PBEsol + transition-state theory with r2SCAN vibrations run on MoSi2 (I4/mmm), stoichiometric crystal (remark: the same calculation in r2SCAN missed its lab check on diffusion in compounds; a lower path may exist; may not be converged with the cell's size) finished: Arrhenius activation energy at 300 °C of the net-transport (not tracer) diffusivity of whole formula units (along c) = 8.45 eV, log10 of the net-transport (not tracer) diffusivity of whole formula units in cm²/s at 100 °C (along c) = -111.3, log10 of the net-transport (not tracer) diffusivity of whole formula units in cm²/s at 300 °C (along c) = -71.5, log10 of the net-transport (not tracer) diffusivity of whole formula units in cm²/s at 400 °C (along c) = -60.5